First-principles data

r2SCAN+rVV10 run on Ga₃TlK₂I₆ in C2/m, No. 12 finished: mean Bader basin volume (K) = 22.3 Å³, mean Bader basin volume (Tl) = 33.8 Å³, mean Bader basin volume (Ga) = 25.3 Å³, mean Bader basin volume (I) = 51.6 Å³
DFT (r2SCAN) run on Y5TiAs6 in C2/m finished: mean Bader basin volume (Y) = 15.4 Å³, mean Bader basin volume (Ti) = 11.6 Å³, mean Bader basin volume (As) = 31.8 Å³
r2SCAN+U run on VOF in P2/m, No. 10 finished: mean Bader basin volume (V) = 8.1 Å³, mean Bader basin volume (O) = 13.0 Å³, mean Bader basin volume (F) = 11.8 Å³
DFT (r2SCAN) run on BaCO₃ in R3m, No. 160 finished: mean Bader basin volume (Ba) = 24.4 Å³, mean Bader basin volume (C) = 3.5 Å³, mean Bader basin volume (O) = 15.7 Å³
DFT (r2SCAN) run on HfZr3C2Te2 in P3m1 finished: mean Bader basin volume (Hf) = 13.4 Å³, mean Bader basin volume (Zr) = 13.7 Å³, mean Bader basin volume (C) = 15.9 Å³, mean Bader basin volume (Te) = 29.0 Å³
DFT (r2SCAN) run on Y₅As₂O₁₀Cl in C2/m, No. 12 finished: mean Bader basin volume (Y) = 12.8 Å³, mean Bader basin volume (As) = 13.7 Å³, mean Bader basin volume (O) = 14.1 Å³, mean Bader basin volume (Cl) = 27.2 Å³
DFT (r2SCAN) run on ordered Hf₀.₅Ti₀.₅O₂ in I4̄m2, No. 119 finished: mean Bader basin volume (Hf) = 10.2 Å³, mean Bader basin volume (Ti) = 7.0 Å³, mean Bader basin volume (O) = 14.8 Å³
DFT (r2SCAN) run on La5ZnSn3 in P63/mcm finished: mean Bader basin volume (La) = 26.4 Å³, mean Bader basin volume (Zn) = 26.2 Å³, mean Bader basin volume (Sn) = 42.0 Å³
DFT (r2SCAN) run on ZnRh₄Nb₅ in P4/mmm, No. 123 finished: mean Bader basin volume (Nb) = 14.1 Å³, mean Bader basin volume (Rh) = 17.6 Å³, mean Bader basin volume (Zn) = 15.7 Å³
DFT (r2SCAN) run on CoFeSi₂ in P2₁, No. 4 finished: mean Bader basin volume (Fe) = 10.8 Å³, mean Bader basin volume (Co) = 11.0 Å³, mean Bader basin volume (Si) = 10.5 Å³
DFT (r2SCAN) run on Fe₂Sb₃Se in Pm, No. 6 finished: mean Bader basin volume (Fe) = 12.6 Å³, mean Bader basin volume (Sb) = 24.3 Å³, mean Bader basin volume (Se) = 22.7 Å³
DFT (r2SCAN) run on In₇Ir₃ in Im3̄m, No. 229 finished: mean Bader basin volume (Ir) = 23.5 Å³, mean Bader basin volume (In) = 20.1 Å³
DFT (r2SCAN) run on Au₄PtY₅ in P4/mmm, No. 123 finished: mean Bader basin volume (Y) = 15.3 Å³, mean Bader basin volume (Pt) = 29.3 Å³, mean Bader basin volume (Au) = 30.1 Å³
DFT (r2SCAN) run on PtPd₃Y₄ in Pm, No. 6 finished: mean Bader basin volume (Y) = 16.0 Å³, mean Bader basin volume (Pd) = 27.7 Å³, mean Bader basin volume (Pt) = 30.4 Å³
r2SCAN+U run on Mg2MnPuO6 in R3 finished: mean Bader basin volume (Mg) = 4.7 Å³, mean Bader basin volume (Mn) = 7.0 Å³, mean Bader basin volume (Pu) = 15.8 Å³, mean Bader basin volume (O) = 13.3 Å³
DFT (r2SCAN) run on PdTi₂N in R3m, No. 160 finished: mean Bader basin volume (Ti) = 9.6 Å³, mean Bader basin volume (Pd) = 20.5 Å³, mean Bader basin volume (N) = 11.0 Å³
DFT (r2SCAN) run on ZnBa₂Ge₂ in C2/m, No. 12 finished: mean Bader basin volume (Ba) = 29.8 Å³, mean Bader basin volume (Zn) = 22.6 Å³, mean Bader basin volume (Ge) = 33.1 Å³
r2SCAN+rVV10 run on BiSb₂ in C2/m, No. 12 finished: mean Bader basin volume (Bi) = 35.2 Å³, mean Bader basin volume (Sb) = 33.8 Å³
r2SCAN+U run on Zn₂MnAs₂O₈ in P1̄, No. 2 finished: mean Bader basin volume (Zn) = 9.9 Å³, mean Bader basin volume (Mn) = 12.0 Å³, mean Bader basin volume (As) = 7.4 Å³, mean Bader basin volume (O) = 14.3 Å³
DFT (r2SCAN) run on SrAl2H2 in P-3m1 finished: mean Bader basin volume (Sr) = 19.3 Å³, mean Bader basin volume (Al) = 21.8 Å³, mean Bader basin volume (H) = 10.7 Å³
DFT (r2SCAN) run on Co₃ScC in Pm3̄m, No. 221 finished: mean Bader basin volume (Sc) = 9.8 Å³, mean Bader basin volume (Co) = 12.5 Å³, mean Bader basin volume (C) = 8.8 Å³
r2SCAN+rVV10 run on C21H14ClNO in P-1 finished: mean Bader basin volume (C) = 10.6 Å³, mean Bader basin volume (H) = 6.7 Å³, mean Bader basin volume (O) = 17.9 Å³, mean Bader basin volume (N) = 11.1 Å³, mean Bader basin volume (Cl) = 31.7 Å³
DFT (r2SCAN) run on TaAsO₄ in Pnna, No. 52 finished: mean Bader basin volume (Ta) = 9.0 Å³, mean Bader basin volume (As) = 15.8 Å³, mean Bader basin volume (O) = 13.8 Å³
DFT (r2SCAN) run on Zn₂AuLa in F4̄3m, No. 216 finished: mean Bader basin volume (La) = 20.7 Å³, mean Bader basin volume (Au) = 26.2 Å³, mean Bader basin volume (Zn) = 18.7 Å³